First-principles data

* Sc6P3TeSe2 (C2/m): PBEsol density of states within about 0.4 eV of the Fermi level 0.395 states/eV per atom, shear modulus (Hill average) 59.91 GPa, Young's modulus (Hill average) 147.6 GPa, Poisson's ratio (Hill average) 0.232, longitudinal speed of sound in a polycrystal 6.132 km/s, transverse speed of sound in a polycrystal 3.623 km/s
* S4Se2Sn3 (Cm): PET-OMAD-S+D3(BJ) (machine-learned potential) formation energy -0.51 eV per atom
* SeSr2Te (P4/mmm): r²SCAN computed smallest direct gap 2.318 eV
* V3W5 (Im-3m), biaxial ε_∥ = -1.5%, (110) plane: HSE06 density of states within about 0.2 eV of the Fermi level 0.469 states/eV per atom, energy relative to the unstrained cell 5.563 meV/atom, mean in-plane stress, positive in tension -5.153 GPa
* CsF6LiZn (P312), [11-20]–[1-100] shear strain: +1.5%: HSE06 (remark: doubtful) computed smallest direct gap 0.484 eV
* C4Sn3Ti (R3m): PBEsol lowest optical phonon at the zone centre (negative if imaginary) 67.68 cm⁻¹
* As6B7N (I-4m2): PET-OMat-S (machine-learned potential) (remark: without LO-TO splitting) highest zone-center phonon frequency 785 cm⁻¹
* CuRuZnZr (Pmmm): PBEsol bulk modulus 165 GPa